Simulation summary

crystal	space group	system	method	remark	QTAIM atomic charge of O in the ground state [e]	O Bader charge variation ΔQ with respect to the perfect lattice [e]
monoclinic HfO₂	P2₁/c, #14	La on the Hf site paired with an O monovacancy (LaHf–VO), charge -1, on the O site with 3 Hf at 2.04 to 2.14 Å, atom: O with 2 Hf at 1.98 to 2.08 Å and 1 La at 2.24 Å, 2.2 Å from the defect	r2SCAN	the vacancy's electrons may be shared out unevenly	-1.29	0.00